Calculated properties

According to r²SCAN, BiAg<sub>2</sub>SbS<sub>4</sub> (space group Imma) has an electric field gradient V<sub>zz</sub> at Bi of -3.66 ×10²¹ V/m², a bismuth electric field gradient (EFG) asymmetry parameter of 0.27, a magnitude of the Bi quadrupole coupling constant of 37.3 MHz, a highest NQR transition frequency for Bi of 6.19 MHz, an electric field gradient V<sub>zz</sub> at Sb of -1.26 ×10²¹ V/m² and an antimony electric field gradient (EFG) asymmetry parameter of 0.32. At the r²SCAN level, AgPtBa<sub>3</sub> (space group Cmmm) shows an ε″ (interband, 3 eV) of 5.4 and an ε″ (interband, 5 eV) of 3.6.